First-principles data

gaseous PdH(hfac), name: (hexafluoroacetylacetonato)hydridopalladium by ωB97X-D3(BJ) => center-to-ligand Pd-H separation 1.504 Å, shortest distance from the central palladium atom to a ligand oxygen atom 2.009 Å, longest Pd–O distance from the central atom to a ligand 2.106 Å, smallest H–Pd–O bond angle 86 °, widest angle at palladium between Pd–H and Pd–O bonds 180 °, θ_O-Pd-O 94 °